First-principles data

r2SCAN+U run on MnVSbO6 in P21/c finished: total magnetic moment per atom = 0.56 μ_B/atom